DFT results

[transition-state theory on ωB97M-V//r2SCAN+rVV10] amorphous SiO2 with 4.1 OH per nm², reaction [CO2]H* + RuO4 → [CO2]ORuO2(OH)* at a full inhibitor layer of HCOOH (bound by HCOOH + OH* → CHO2* + H2O; 4.1 per nm²), 1.45 nm² cell, gas at 10 Pa (remark: not checked against measurements; an unconfirmed saddle; one patch of a glass that a learned potential made; the slab has a lower form; with estimated vibrations): Arrhenius activation energy at 250 °C, relative to the adsorbed state = 1.04 eV, log10 of the first-order rate constant for reaction of the adsorbed species, in s⁻¹, at 250 °C = 1.0, common logarithm of the rate coefficient for the reverse process (per second) at 250 °C = -26.5, base-10 logarithm of the reactive sticking coefficient, 250 °C = -8.9
[transition-state theory on ωB97M-V//r2SCAN+rVV10] amorphous Si3N4 with 4.3 NH2 and 4.3 NH per nm², reaction [C2H4S2]H* + MoO2Cl2 → [C2H4S2]MoO2Cl* + HCl at a full inhibitor layer of 1,2-ethanedithiol (bound by ethanedithiol + NH2* → C2H5S2* + NH3; 3.4 per nm²), less one molecule per cell,, 1.16 nm² cell, gas at 10 Pa (remark: not checked against measurements; its edge-sharing tetrahedra may be unusually reactive; one patch of a glass that a learned potential made; the reference layer relaxed to a lower form; the slab has a lower form; with estimated vibrations): Arrhenius activation energy at 400 °C, relative to the adsorbed state = 1.22 eV, log10 of the first-order rate constant for reaction of the adsorbed species, in s⁻¹, at 400 °C = 5.2, common logarithm of the rate coefficient for the reverse process (per second) at 400 °C = 10.1, base-10 logarithm of the reactive sticking coefficient, 400 °C = -6.6
[transition-state theory on rev-vdW-DF2//r2SCAN+rVV10] bare W(110), reaction Zr(NMe2)4 → C8H23N4Zr* + H* (by C-H scission; Zr(NMe2)4 = tetrakis(dimethylamido)zirconium) at a full inhibitor layer of (dimethylamino)trimethylsilane (bound by SiMe3(NMe2) → SiC5H14N* + ½ H2; 2.0 per nm²), less one molecule per cell,, 1.48 nm² cell, gas at 10 Pa (remark: not checked against measurements; other bonds change too; with estimated vibrations): Arrhenius activation energy at 250 °C, relative to the adsorbed state = 0.48 eV, log10 of the first-order rate constant for reaction of the adsorbed species, in s⁻¹, at 250 °C = 8.5, common logarithm of the rate coefficient for the reverse process (per second) at 250 °C = 1.6, base-10 logarithm of the reactive sticking coefficient, 250 °C = 0.0
[transition-state theory on r2SCAN+rVV10] bare TiN(100), reaction GaMe3 → C3H8Ga* + H* (by C-H scission, on the surface's metal atoms; GaMe3 = trimethylgallium), 1.16 nm² cell, gas at 10 Pa (remark: this method missed its lab check on sticking probabilities): Arrhenius activation energy at 250 °C, relative to the adsorbed state = 1.70 eV, log10 A (s⁻¹), reaction from the adsorbed state, 250 °C = 12.8, log10 of the first-order rate constant for reaction of the adsorbed species, in s⁻¹, at 250 °C = -3.6, common logarithm of the rate coefficient for the reverse process (per second) at 250 °C = 5.0, base-10 logarithm of the reactive sticking coefficient, 250 °C = -8.3
[transition-state theory on r2SCAN+rVV10] a-Al2O3 with a surface OH coverage of 7.2 per nm², reaction [CH3S]* + Mo(CO)6 → [CH3S]Mo(CO)5* + CO at a full inhibitor layer of methanethiol (bound by MeSH + OH* → CH3S* + H2O; 4.5 per nm²), 1.11 nm² cell, gas at 10 Pa (remark: not checked against measurements; one patch of a glass that a learned potential made; the slab has a lower form; with estimated vibrations): Arrhenius activation energy at 250 °C, relative to the adsorbed state = 1.28 eV, log10 A (s⁻¹), reaction from the adsorbed state, 250 °C = 12.9, log10 of the first-order rate constant for reaction of the adsorbed species, in s⁻¹, at 250 °C = 0.6, common logarithm of the rate coefficient for the reverse process (per second) at 250 °C = 9.6, base-10 logarithm of the reactive sticking coefficient, 250 °C = -10.3
[transition-state theory on optB88-vdW//r2SCAN+rVV10] clean (0001) surface of ruthenium, reaction HfI4 → HfI3* + I* at a full inhibitor layer of acetic acid (bound by AcOH → C2H3O2* + ½ H2; 7.6 per nm²), less one molecule per cell,, 1.57 nm² cell, gas at 10 Pa (remark: not checked against measurements; from a constrained structure, not a true saddle; the top may be a constrained point on the way into the layer; with estimated vibrations): Arrhenius activation energy at 250 °C, relative to the adsorbed state = 0.78 eV, log10 of the first-order rate constant for reaction of the adsorbed species, in s⁻¹, at 250 °C = 5.8, common logarithm of the rate coefficient for the reverse process (per second) at 250 °C = -7.7, base-10 logarithm of the reactive sticking coefficient, 250 °C = -7.3
[transition-state theory on r2SCAN+rVV10] a-HfO2 with a surface OH coverage of 6.7 per nm², reaction O-H* + Hf(NMe2)4 → O-Hf(NMe2)3* + HNMe2 (Hf(NMe2)4 = tetrakis(dimethylamido)hafnium) at a full inhibitor layer of (diethylamino)trimethylsilane (bound by SiMe3(NEt2) + H* → SiC3H9* + C4H11N; 2.5 per nm²), 1.19 nm² cell, gas at 10 Pa (remark: not checked against measurements; one patch of a glass that a learned potential made; the top may be a constrained point on the way into the layer; with estimated vibrations): Arrhenius activation energy at 250 °C, relative to the adsorbed state = 1.55 eV, log10 A (s⁻¹), reaction from the adsorbed state, 250 °C = 9.9, log10 of the first-order rate constant for reaction of the adsorbed species, in s⁻¹, at 250 °C = -5.1, base-10 logarithm of the reactive sticking coefficient, 250 °C = -16.8